Computed values

| Compound | System | Functional | Remark | Share of the valence band maximum on layer 6 from the bottom [%] | Conduction band minimum relative to the vacuum above (at M) [eV] | Share of the conduction band minimum on layer 1 from the bottom [%] | Share of the conduction band minimum on layer 2 from the bottom [%] | Share of the conduction band minimum on layer 3 from the bottom [%] | Share of the conduction band minimum on layer 4 from the bottom [%] |
|---|---|---|---|---|---|---|---|---|---|
| a 6-layer stack of BN in Ab Ca Bc Ca Ab Bc stacking | sites lettered from the bottom, anions in capitals | r²SCAN+rVV10 | not checked against measurements | 0.00 | -1.066 | 2 | 3 | 9 | 22 |